Calculations on lanthanum molybdenum tin carbide (LaMo2Sn2C) (No. 123) with r2SCAN+SOC yield a density of states N(E) averaged over approximately EF ± 0.2 eV of 0.565 states/eV per atom.
With MS1, we obtain for NbZnCu4 intermetallic (No. 216) a density of states N(E) averaged over approximately EF ± 0.2 eV of 0.760 states/eV per atom.
Calculations on silver (No. 166) with DFT-PBEsol yield a density of states N(E) averaged over approximately EF ± 0.2 eV of 0.280 states/eV per atom, a directionally averaged bare plasma frequency of 8.961 eV, an ωp (basal plane) of 8.931 eV, an ωp ∥ c of 9.020 eV, a direction-averaged resistivity scaling figure of merit (ρ0λ) of 8.426 10⁻¹⁶ Ω m² and an in-plane ρ0 × λ (⊥ c) of 8.266 10⁻¹⁶ Ω m². Measurements on Ag (Fm-3m) find a plasma energy of 9.1 eV (Drude, interband term separate), a plasma energy of 9 eV and a plasma energy of 8.88 eV (Drude fit to reflectance).
With DFT (LDA), we obtain for TiAu3 (P4/mmm) a density of states N(E) averaged over approximately EF ± 0.2 eV of 0.751 states/eV per atom and a ⟨vF⟩ of 4.661 10⁵ m/s.